Computed values

Crystal, Space group, Case, Theory, Remark, Result
AgPdF4 (001), "P21/c, no. 14", t_film = 5.6 Å, HISS+SOC, doubtful: it includes the strain energy of another functional's geometry, surface energy 0.4 J/m²
Ir2Ti (010), "Cmmm, no. 65", t_film = 11.8 Å, DFT (LDA), -, density of states within about 0.2 eV of the Fermi level 0.793 states/eV per atom
Al2CuNi3Hf2, "P3m1, no. 156", "Fe(Ni) defect (next to 3 Al, 1 Cu, 4 Hf and 3 Ni), with 8.33% iron", r2SCAN+SOC, -, density of states within about 0.4 eV of the Fermi level 0.514 states/eV per atom
ordered Hf0.5Zr0.5SSe, "P3m1, no. 156", "Cl(S) defect (site 3 of 4), 1 out of 12", PBEsol0, -, calculated gap between filled and empty levels 0.000 eV
ThK4O4, "C2/m, no. 12", "O(i)^{0} defect, supercell of 27 atoms", DFT-HSE06, doubtful, calculated widest gap near the Fermi level 1.268 eV
Pd4Pt2La2B, "I4/mmm, no. 139", -, MS-PBEl, -, density of states within about 0.4 eV of the Fermi level 0.349 states/eV per atom
chalcopyrite silver indium telluride, -, "Zn(In) defect, 1 out of 8", DFT-r2SCAN, -, mean distance from the doped site to its 4 nearest neighbours 2.659 Å; change in volume per atom -1.849 %
ordered BaIn0.5Ga3.5, "P-4m2, no. 115", "V(Ga)^{0} defect (site 4 of 5), supercell of 30 atoms", DFT-r2SCAN, -, density of states within about 0.4 eV of the Fermi level 0.304 states/eV per atom
In2Al2BN2As3, "Pm, no. 6", -, DFT-PBEsol, -, formation energy -0.2 eV per atom
ordered InSe0.5S0.5, -, sheet, PET-OMAD-S (machine-learned potential), doubtful: the cell and its end members may not have kept one structure, energy of mixing from InSe and InS as such sheets 1.489 meV/atom
ordered CuInSe0.5S1.5, "C2, no. 5", -, PET-OMat-S (machine-learned potential), -, shear modulus (Hill average) 23.80 GPa; Young's modulus (Hill average) 63.21 GPa; highest zone-centre vibration of the computed cell 291.9 cm⁻¹; energy of mixing from CuInSe2 and CuInS2 in the I-42d structure 2.546 meV/atom; Poisson's ratio (Hill average) 0.328; longitudinal speed of sound in a polycrystal 4.360 km/s
BeSb2, C2/c, "Te substituting for Sb (site 2 of 5), 1 in 32", DFT-r2SCAN, -, lattice constant a 11.91 Å; lattice constant b 11.93 Å; lattice constant c 9.353 Å; mean distance from the doped site to its 2 nearest neighbours 2.495 Å; change in volume per atom 0.203 %
Sc2Ni4GaGe3, P-4m2, "Sn substituting for Ga, 1 in 4", r2SCAN+rVV10, -, density of states within about 0.4 eV of the Fermi level 0.574 states/eV per atom
ZnPtBa, "P63/mmc, no. 194", "V(Ba)^{0} defect (site 2 of 2), supercell of 36 atoms", DFT-PBEsol, -, density of states within about 0.4 eV of the Fermi level 0.350 states/eV per atom
Mg2Cd3S2Se3, Cm, -, DFT-PBEsol, without LO-TO splitting, highest zone-center phonon frequency 335 cm⁻¹
HgRh2Pd2La, "Imm2, no. 44", -, BEEF-vdW, -, density of states within about 0.4 eV of the Fermi level 1.054 states/eV per atom; energy of mixing from LaPd4Hg and LaRh4Hg in the F-43m structure 39.71 meV/atom